DFT results

Formula & Symmetry & Theory & Remark & Result \\
\hline
monoclinic ZrHfLaN3 & P2_1/m, #11 & DFT-r2SCAN & - & shortest Hf–N bond length 2.18 angstrom; shortest Zr–N bond length 2.23 angstrom; shortest La–N bond length 2.61 angstrom \\
orthorhombic MgCa2Se3 & Immm, #71 & DFT-r2SCAN & - & elastic stiffness C11 107 GPa; elastic stiffness C12 24.8 GPa; elastic stiffness C13 37.0 GPa; elastic stiffness C22 112 GPa; elastic stiffness C23 24.4 GPa; elastic stiffness C33 107 GPa \\
monoclinic FeSrSbO5 & C2/c, #15 & r2SCAN+U & - & shortest Fe–O bond length 1.88 angstrom; shortest Sb–O bond length 1.96 angstrom; shortest Sr–O bond length 2.47 angstrom \\
orthorhombic Pd2BaGe & Cmcm, #63 & DFT-r2SCAN & - & Ba 5d projected DOS at the Fermi level (states/eV per Ba atom) 0.45; Pd 4d projected DOS at the Fermi level (states/eV per Pd atom) 0.21; Ge 4s projected DOS at the Fermi level (states/eV per Ge atom) 0.057; Ge 4p projected DOS at the Fermi level (states/eV per Ge atom) 0.47 \\
orthorhombic HfPt2Ge & Cmcm, #63 & DFT-r2SCAN & - & platinum 5d occupation number per atom 8.9; mean energy of the filled platinum 5d states measured from the Fermi level -4.32 eV; hafnium 5d occupation number per atom 2.9; mean energy of the filled hafnium 5d states measured from the Fermi level -3.49 eV; germanium 4s occupation number per atom 1.4; mean energy of the filled germanium 4s states measured from the Fermi level -10.26 eV \\
tetragonal CoFe3 & P4/mmm, #123 & DFT-r2SCAN & metallic, and in good metals electrons carry most of the heat & κ_e at room temperature (Wiedemann–Franz, PBEsol) 140 W m⁻¹ K⁻¹; ratio of bulk modulus to shear modulus 1.87; longitudinal sound velocity 6.44 km s⁻¹; transverse sound velocity 3.60 km s⁻¹; average acoustic velocity 4.00 km s⁻¹; Debye temperature 529 K; minimum lattice thermal conductivity 1.5 W m⁻¹ K⁻¹ \\
RbK3Cr2O8 & P-3m1 & DFT-r2SCAN & - & shortest Cr–O bond length 1.62 angstrom; shortest K–O bond length 2.51 angstrom; shortest Rb–O bond length 2.76 angstrom \\
monoclinic In2Mg3Sr & C2/m, #12 & DFT-r2SCAN & - & reflectance at 450 nm 66 %; reflectance at 550 nm 61 %; reflectance at 633 nm 62 %; reflectance at 650 nm 62 % \\